DFT results

r2SCAN run on VW₂ [No. 139] finished: density of states at the Fermi level with spin-orbit coupling = 0.44 per eV per atom, E_coh (SOC) = 6.70 eV/atom
HSE06 run on ReGaSi [No. 129] finished: calculated min. direct gap = 1.29 eV, calculated Eg (with SOC) = 0.62 eV, calculated lowest direct bandgap including spin-orbit interaction = 0.88 eV